Simulation summary

Compound & Symmetry & Case & experimental value & Functional & net spin moment [μB/atom] \\
\hline
tetragonal Ni$_2$Pt$_2$Co$_2$FeMn & P4/mmm & -1.2% (001) biaxial strain & - & DFT-PBE & 1.4 \\
cubic MnCo$_2$Ti & Fm$\bar{3}$m & - & - & DFT (LDA) & 1.2 \\
monoclinic Cd$_3$Cu$_6$FeLa$_2$ & P2/m & - & - & DFT-PBE & 0.2 \\
layered NiLiO$_2$ & R$\bar{3}$m & - & - & PW91 & 0.2 \\
orthorhombic RhPtCoFe & Pmmm & - & - & DFT-PBEsol & 1.3 \\
Mn2Co6As2P & Pmmn & - & - & DFT-PBE & 1.0 \\
L12 Ni$_3$Mn & Pm$\bar{3}$m & +2% strain along the [111] axis, no transverse cell relaxation & unstrained Ni3Mn (Cu3Au type, Pm-3m): saturation moment per atom 1.1 μB (0 K, ordered state) & DFT-PBE & 1.2 \\
spinel Co$_3$O$_4$ & - & pressurized to 4.5 GPa & - & DFT-PBEsol & 0.0 \\
monoclinic Mn$_2$LiNaTe$_4$ & Pm & - & - & DFT-PBE & 1.0 \\
orthorhombic VTiO$_4$ & Pmn2$_1$ & - & - & AM05 & 0.2 \\
rhombohedral Mn$_2$BiTiO$_6$ & R3 & - & - & DFT-PBEsol & 0.1 \\
monoclinic MnSO$_3$F & P2$_1$/c & - & - & PBE+U & 0.7 \\